Crystal	Space group	Case	Method	Remark	Result
Zr-Nb compound ZrNb2	I4/mmm	(001) surface	r2SCAN meta-GGA	-	surface energy per unit area 1.75 J/m2
Dy2Rh3Si (dysprosium rhodium silicide)	R-3m	-	r2SCAN meta-GGA	4f moments left out	total magnetic moment per atom 0.00 μB per atom
Zr5N2 (zirconium nitride)	C2/c	(301) surface	DFT (PBEsol)	-	WF 3.12 eV
Ta-V-Os compound Ta2V3Os	P63/mmc	(10-10) surface	r2SCAN meta-GGA	-	surface energy per unit area 3.06 J/m2
Mg2ZnAs2 (magnesium zinc arsenide)	P3m1	-	a search for surface states (r2SCAN)	a learned potential puts a cut that couldn't be used 0.22 J/m² lower	theoretical intrusion of empty surface bands into the bulk gap 0.12 eV; theoretical extension of filled surface states into the gap from the valence band edge 0.00 eV; theoretical total in-gap energy width of surface states 0.12 eV
Rb2BaNb2O7 (rubidium barium niobium oxide)	I4/mmm	-	r2SCAN+rVV10	-	{001} Wulff area fraction 62.2 %
TiGeO4	Cmcm	-	r2SCAN meta-GGA	-	mass density 4.40 g/cm3; energy above the convex hull of competing phases 137 meV per atom; cohesive energy E_c 5.76 eV atom⁻¹
Bi4As2Se3	P-3m1	interstitial Ag	the study of a defect (r2SCAN+rVV10, against HSE06's band edges)	-	defect formation enthalpy at mid-gap E_F under the growth conditions most favourable to the defect 0.28 eV; interstitial formation energy at mid-gap (elemental reference) 0.28 eV